First-principles data

HfO2 (P42/nmc), +3% uniaxial strain along [100] | HSE06@PBE | calculated E_g: 6.32 eV [measured: unstrained HfO2 (amorphous): band gap 5.7 eV (electron energy loss spectroscopy)]